Calculated properties

According to MVS, a thin (001)-oriented layer of Sn₃Pd₄Mg₂ (t_film ≈ 9 Å, surface ∥ parent {0001}_hex, Ga replacing the outermost Sn) has a density of states within about 0.2 eV of the Fermi level of 0.431 states/eV per atom.
At the r²SCAN level, a rhombohedral GaCuNiLa(112̄0) slab [R3m] (t_film = 6.3 Å) shows a density of states within about 0.2 eV of the Fermi level of 0.755 states/eV per atom.
According to HSE, a rhombohedral AuPd₂RhMg₄(112̄0) slab [R3̄m] (t_film = 8.9 Å) has a density of states within about 0.2 eV of the Fermi level of 0.333 states/eV per atom.
At the HSE level, an orthorhombic SnNiCuAg(100) slab [Ama2] (t_film = 8.7 Å) shows a density of states within about 0.2 eV of the Fermi level of 0.305 states/eV per atom.
According to N12, the (10-10) surface of Ni2CuIn2 [P-3m1] (14.3 Å film) has a density of states within about 0.2 eV of the Fermi level of 0.540 states/eV per atom.
According to HSE, the (100) surface of Y2Sc2CSb2 [I4/mmm] (11.1 Å film) has a density of states within about 0.2 eV of the Fermi level of 0.648 states/eV per atom.
According to HSE, a rhombohedral Cu₄ScP₂(112̄0) slab [R3̄m] (t_film = 5.9 Å) has a density of states within about 0.2 eV of the Fermi level of 0.325 states/eV per atom.
According to GGA-PBEsol, a thin (101)-oriented layer of Ru₂BaAs₂ (about 8 Å thick, orientation given in the ordered crystal's axes, with antimony in place of the outermost arsenic) has a density of states within about 0.2 eV of the Fermi level of 1.020 states/eV per atom.
At the GGA-PBEsol level, Co2PdNi [P-6m2] shows a density of states within about 0.2 eV of the Fermi level of 1.012 states/eV per atom, a mean Fermi velocity of 3.181 10⁵ m/s, a spin polarisation near the Fermi level of -67.32 %, a shear modulus (Hill average) of 101.7 GPa, a Young's modulus (Hill average) of 264.7 GPa and an elastic constant C11 of 375.8 GPa.
At the GGA-PBEsol level, a thin (001)-oriented layer of AlPt₆Y₂ (thickness t ≈ 12 Å (ordered-cell indices)) shows a density of states within about 0.2 eV of the Fermi level of 0.457 states/eV per atom.
According to HSE12s, orthorhombic Ga₂Sr₂BaSi₂ [Immm] has a density of states within about 0.2 eV of the Fermi level of 0.256 states/eV per atom.
At the GGA-PBEsol level, CaAlSi [I41md] shows a density of states within about 0.2 eV of the Fermi level of 0.354 states/eV per atom, a shear modulus (Hill average) of 44.75 GPa, a Young's modulus (Hill average) of 108.9 GPa, an elastic constant C11 of 112.7 GPa, an elastic constant C12 of 27.24 GPa and an elastic constant C13 of 36.69 GPa.
According to GGA-PBEsol, the (010) surface of Y3Au2Ge4 [C2/m] (8.7 Å film) has a density of states within about 0.2 eV of the Fermi level of 0.436 states/eV per atom.
At the HSE level, trigonal In₄Sr₂Ba₃ [P3̄m1] shows a density of states within about 0.2 eV of the Fermi level of 0.633 states/eV per atom.
At the HSE level, the (10-10) surface of Sc4Pd2AgIn [R-3m] (4.1 Å film) shows a density of states within about 0.2 eV of the Fermi level of 0.839 states/eV per atom.
According to GGA-PBEsol, a thin (110)-oriented layer of Ir₄Cr (film thickness ~8 Å, {210}-oriented with respect to the parent cubic axes, Ni in place of the outermost Ir) has a density of states within about 0.2 eV of the Fermi level of 1.258 states/eV per atom, a spin polarisation near the Fermi level of 14.19 % and a largest spin moment on one atom of 1.171 μB.
According to HSE, rhombohedral NiAgK₂Br₆ [R3̄] has a density of states within about 0.2 eV of the Fermi level of 0.123 states/eV per atom, a spin polarisation near the Fermi level of 100 % and a largest spin moment on one atom of 1.414 μB.
According to r²SCAN, a cubic CoMn₃(110) slab [Fm3̄m] (t_film = 7.9 Å) has a density of states within about 0.2 eV of the Fermi level of 0.566 states/eV per atom, a spin polarisation near the Fermi level of -40.37 % and a largest spin moment on one atom of 3.966 μB.
At the HSE level, the (110) surface of Ba3O2 [I41md] (5.5 Å film) shows a density of states within about 0.2 eV of the Fermi level of 0.383 states/eV per atom.
At the GGA-PBEsol level, a tetragonal InY₅Te₄(001) slab [I4/m] (t_film = 9.1 Å) shows a density of states within about 0.2 eV of the Fermi level of 0.436 states/eV per atom.
According to GGA-PBEsol, a cubic Al₂Sc₆O(111) slab [Fm3̄m] (t_film = 5.1 Å) has a density of states within about 0.2 eV of the Fermi level of 1.294 states/eV per atom.
At the GGA-PBEsol level, the (110) surface of Ba3Ga4Si2 [C2/m] (8.1 Å film) (remark: doubtful: the average over energy may be far from the value at the Fermi level itself, and can even change the other way) shows a density of states within about 0.2 eV of the Fermi level of 0.663 states/eV per atom.
At the r²SCAN level, a trigonal CoRh(101̄0) slab [P3̄m1] (t_film = 4.5 Å) (remark: doubtful: this method may have relaxed the cell to another structure than the given one) shows a density of states within about 0.2 eV of the Fermi level of 1.027 states/eV per atom, a spin polarisation near the Fermi level of -37.75 % and a largest spin moment on one atom of 2.127 μB.
At the HISS level, a tetragonal Cu₄PdPt₅(110) slab [P4/mmm] (t_film = 7.7 Å) (remark: doubtful) shows a density of states within about 0.2 eV of the Fermi level of 0.384 states/eV per atom.